DFT results

Crystal, Case, Theory, Remark, Total energy referenced to the AbA BcB-stacked structure [meV per unit cell], Interlayer gap Δz between the interfacial atomic planes [Å]
a bilayer of WSSe (S-W-Se from the bottom) on WSSe (Se-W-S from the bottom) midway between AbA BcB and AbA CaC stacking, "at -4% biaxial strain, sites lettered from the bottom, anions in capitals", LDA, not checked against measurements, 16.38, 3.101